formula & space group & system & method & remark & result \\
\hline
zinc-blende boron nitride & - & substitutional Ti on the B site, charge 0, spin 1/2, about D2d symmetry, nucleus: B with 4 N at 1.52 to 1.58 Å, 2.62 Å from the atom with the most spin, mean of 8 alike & PBEsol on HSE06 geometries & - & isotropic ¹¹B hyperfine coupling a 13.1 MHz; axial ¹¹B hyperfine coupling b (A∥ = a + 2b) 1.34 MHz; quadrupole coupling eQVzz/h of ¹¹B 0.38 MHz; net spin on the atom (in its Voronoi cell) 0.009 electrons \\
unmodified nickel (111) & - & ordered monolayer of the sulfonic acid C4H10O3S (R-SO3H → RSO3* + ½ H2, R = butyl), 3.21 molecules per nm², 1 per cell & rev-vdW-DF2 & not checked against measurements; uncertain by about 0.2 μB & change in the ferromagnetic slab's spin moment on coating 0.2 μB per molecule \\
gallium zinc oxide (amorphous, 2 Ga per 1 Zn) & - & O atom (bonded to 1 Ga and 2 Zn; 3.40 Å from the defect) at an O vacancy with one H 2.6 Å away (charge -1; as H on metal; the missing O was bonded to 3 Ga; the metals nearest to the vacant site are Ga at 1.4 Å, Ga at 1.6 Å, Ga at 2.2 Å, Ga at 3.4 Å and Zn at 3.4 Å) & DFT-r2SCAN & not checked against measurements; a learned potential made the glass; metals trap two of the electrons; without the cell's charged background, about 0.2 eV higher per unit of positive charge; with the core hole its sign may differ & initial-state O 1s binding-energy shift (relative to its element's mean in the defect-free film) -0.77 eV; initial-state O 1s binding-energy shift (relative to the same atom without the defect) -0.17 eV \\
cubic (B1) Al$_{0.75}$Sc$_{0.25}$N with 4.17% cation-site Si and 4.17% anion-site C substitution & - & stress-free, one quasi-random Al34Sc12Si2C2N46 cell & r2SCAN+rVV10 & - & volume per cation site 18.19 Å³ \\
alpha-quartz silica & - & substitutional Zr on the Si site paired with an O interstitial, net spin 1 μB at charge +1 and 0 μB at charge 0 & DD-r2SCAN & it has rearranged away from the named sites; one vibration describes it poorly; such barriers missed their lab check, and real ones can be far lower & Marcus capture barrier (electron capture at charge +1) 2.00 eV; classical capture barrier from the configuration-coordinate curves (hole capture at charge 0) 0.47 eV; Marcus capture barrier (hole capture at charge 0) 0.04 eV \\
the reaction Hf(CH3NCH2)(N(CH3)2)3* → Hf(N(CH3)2)3* + CH3NCH2* on Si-terminated HfSi(210) (axes b < c < a) & - & - & RPBE//rev-vdW-DF2 & - & activation barrier from the adsorbed reactant 0.62 eV \\
wurtzite aluminum nitride & P6$_{3}$mc, no. 186 & substitutional Ti on the Al site, charge 0, spin 1/2, about Cs symmetry, nucleus: Al with 4 N at 1.86 to 1.90 Å, 3.17 Å from the atom with the most spin, mean of 2 alike & DD-PBE0 on HSE06 geometries & - & quadrupole coupling eQVzz/h of ²⁷Al 2.02 MHz; net spin on the atom (in its Voronoi cell) 0.005 electrons \\
Ir(111) slab with a p(2×2) array of O adatoms in threefold fcc positions (¼ monolayer) & - & C atom (in C7H9; bonded to H and 2 C; C-C 1.39 to 1.40 Å) of the adsorbed product of the step Ru(EtCp)2 → Ru(EtCp)* + EtCp*, coverage 0.98 per nm² & PBEsol ΔSCF on r2SCAN+rVV10 geometries & not checked against measurements; the product may have lower forms & core-level C 1s binding-energy shift (relative to C bonded to H, 2 C and Ru in gaseous Ru(EtCp)2, the lower in binding energy of 2 such, after adding the adsorbate-free surface's work function) -0.34 eV \\
Ge(111), with one H on each top Ge atom & - & etch step (*Ge)GeHF2 + HF(g) + H2O(g) → *GeH + GeHF3(g) + H2O(g) (HF breaking the last Ge-Ge back bond, with H2O as the proton's relay), 1.25 nm² cell & r2SCAN+rVV10 & - & length of the new Ge-H bond in the product 1.54 Å \\
silicon carbodiimide nitride (Si$_{2}$CN$_{4}$) & Aea2, no. 41 & substitutional Cu on the Si site & DFT-r2SCAN & - & distance from the Cu atom to its nearest neighbour, C (charge +2) 1.90 Å; displacement of the Cu atom from the lattice site (charge +2) 1.54 Å; distance from the Cu atom to its nearest neighbour, C (charge +1) 1.81 Å; displacement of the Cu atom from the lattice site (charge +1) 1.50 Å; distance from the Cu atom to its nearest neighbour, N (charge 0) 1.85 Å; displacement of the Cu atom from the lattice site (charge 0) 0.17 Å \\
unsupported 4-cation-layer (101) slab cleaved from ferroelectric o-HfO$_{2}$ (Pca21) & - & polar axis c, bare & LDA on r2SCAN+rVV10 geometries & not checked against measurements; it may have no barrier to the lower form; only metastable & vacuum level at the polarization's positive face minus that at its negative face -1.04 eV \\
Cu(110) (clean surface) & - & surface Cu atom (bonded to 11 Cu, and to Mo of the adsorbate; 1.1 Å below the adsorbate-free surface's top heavy atom) beside the adsorbed product of the step MoO2Cl2 → MoO2Cl* + Cl*, coverage 0.93 per nm² & r2SCAN+rVV10 & not fully relaxed in its magnetic state; the product may have lower forms & shortest bond length Cu-Cu 2.49 Å; longest bond length Cu-Cu 2.60 Å; bond length Cu-Mo (to the adsorbate) 2.64 Å \\
CH$_{3}$C(CH$_{3}$)C(CH$_{3}$)CH$_{3}$* dissociation to CH$_{3}$C(CH$_{2}$)C(CH$_{3}$)CH$_{3}$* + H* on the RuAl(110) surface exposing both Al and Ru & - & - & RPBE//rev-vdW-DF2 & not checked against measurements & reaction energy (each species adsorbed separately) -0.50 eV \\
amorphous oxide with a metal composition of In:Ga:Zn = 3:1:1 & - & Zn atom (bonded to 4 O; to 5 O without the defect; 2.57 Å from the defect) at an O vacancy with one H 3.6 Å away (charge -1; as H on metal; the missing O was bonded to 2 In and 1 Zn; the metals nearest to the vacant site are In at 1.6 Å, In at 2.1 Å, In at 2.2 Å, Zn at 2.6 Å and Zn at 3.1 Å) & HSE06 on r2SCAN geometries & such values missed their lab check; a learned potential made the glass; it may ionize in a larger cell; metals trap two of the electrons, and in HSE06 such forms are almost never as stable as charge +1; the sign means little, as η is near 1 & quadrupole coupling C_Q of ⁶⁷Zn -24.6 MHz \\
gaseous ZrF4(NCMe) & - & name: (acetonitrile)tetrafluorozirconium & r2SCAN-D4//ωB97X-D3(BJ) & not checked against measurements; the ion may have a lower form & adiabatic electron affinity (the anion is rearranged) 0.85 eV \\
initially bare Mo(110), then modified (added S: 1.2 per nm²) & - & recoil ejection of S from the surface, kick along the outward normal to the S atom, which has 4 S-Mo bonds to the surface and is outermost, 0.84 nm² cell at 0 K & PBEsol on r2SCAN geometries & the same calculation in r2SCAN missed its lab check on differences between elements' cohesive energies & frozen-atom removal energy (to take neutral S far away with every atom frozen) 6.77 eV \\
indium gallium oxide (amorphous, 1 In per 5 Ga) & - & O atom (neighbours Ga at 1.83 Å (which has 4 O), Ga at 1.85 Å (4 O), Ga at 1.98 Å (5 O)), defect-free, quenched sample 1, 1 eV broadening, energy scale calibrated to ZnO's measured peak & r2SCAN with half a core hole & such values missed their lab check; a learned potential made the glass & onset of the O K-edge absorption (where the cross-section reaches 0.25 Mb) 533.00 eV; centroid of the O K-edge absorption (over 528 to 548 eV) 539.23 eV; peak energy of the O K-edge absorption (the only peak) 536.2 eV \\
amorphous In-Ga-Zn oxide (In:Ga:Zn = 5:1:6) & - & O atom (bonded to 2 In and 2 Zn; 3.48 Å from the defect) at interstitial H (charge -1; as a hydroxyl; nearest metals Zn at 2.4 Å, Zn at 2.4 Å, Zn at 2.4 Å, Ga at 2.6 Å and In at 2.7 Å) & DFT-r2SCAN & such values missed their lab check; a learned potential made the glass; it may ionize in a larger cell; metals trap two of the electrons, and in HSE06 such forms are almost never as stable as charge +1; includes a lasting rearrangement of the glass; the sign means little, as η is near 1 & quadrupole coupling C_Q of ¹⁷O -0.81 MHz; field-gradient asymmetry η 0.98 \\
gas-phase protolysis SiH(N(CH3)2)3 + HCOOH → Si(N(CH3)2)3(OCHO) + H2 & - & - & transition-state theory with Eckart tunneling on ωB97M-V//ωB97X-D3(BJ) & this method missed its lab check on rates & log10 of the rate constant in cm³ molecule⁻¹ s⁻¹ (100 °C, high-pressure limit) -31.1; log10 of the rate constant in cm³ molecule⁻¹ s⁻¹ (200 °C, high-pressure limit) -27.8; log10 of the rate constant in cm³ molecule⁻¹ s⁻¹ (300 °C, high-pressure limit) -25.7; log10 of the rate constant in cm³ molecule⁻¹ s⁻¹ (400 °C, high-pressure limit) -24.1 \\
reaction C2* → 2 C* on Al/Co-terminated CoAl(110) precovered with 3.3 I per nm² & - & 0.91 nm² cell & rev-vdW-DF2 & not checked against measurements & reaction energy (each species adsorbed separately) -0.23 eV \\
acidic hydrolytic cleavage of the Ge-Ge linkage in the Ge cluster model GeH(OH)$_{2}$-GeH$_{3}$ with aqueous H$_{3}$O⁺ & - & 3 further explicit waters, etchant at 1 mol/L, direct path with no adduct & ωB97M-V/C-PCM//B3LYP-D4 & this method missed its lab check; the change with temperature is unreliable; probably too high, as the hydronium must stay beside the bond; ωB97M-V's barriers for Ge and SiGe are far above those from measured etch rates & log10 of the Eyring rate per bond in s⁻¹ (80 °C, 1 mol/L of etchant) -20.7; log10 of the Eyring rate per bond in s⁻¹ (160 °C, 1 mol/L of etchant) -16.6 \\
HfO$_{2}$:Na (Pca2₁, 6.25% cation-site substitution, 4.69% of O sites vacant for charge balance) & - & stress-free, one quasi-random Hf30Na2O61 cell, single domain, axis 1 the long one and 3 along the polarization as counted from fluorite & DFT-HSE06 & not checked against measurements; the polar phase is strongly distorted; functionals disagree widely & piezoelectric constant e33 0.00 C/m² \\
α-gallium nitride & - & substitutional F on the N site paired with substitutional Sc on the Ga site, net spin 0 μB at charge +2 and 1 μB at charge +1 & DD-r2SCAN & one charge is never the lowest (negative U); one vibration describes it poorly; such barriers missed their lab check, and real ones can be far lower & classical capture barrier from the configuration-coordinate curves (hole capture at charge +1) 0.54 eV \\
reaction NiCl$_{2}$* → NiCl* + Cl* on Al/Ni-terminated NiAl(110) precovered with 7.5 Cl per nm² & - & 0.94 nm² cell & r2SCAN+rVV10//rev-vdW-DF2 & this method puts whole depositions too far uphill; an adsorbed state may be short-lived & reaction energy (each species adsorbed separately) -0.66 eV \\